Computed values

| compound | space group | theory | result |
|---|---|---|---|
| Zr$_{2}$TiSe$_{6}$ | P-3m1 | rVV10 | density of states N(E) averaged over approximately E$_{F}$ ± 0.4 eV 0.276 states/eV per atom |
| Cs$_{2}$FeH$_{4}$ | I4/mmm | HSE12s | computed VBM–CBM gap 0.00 eV |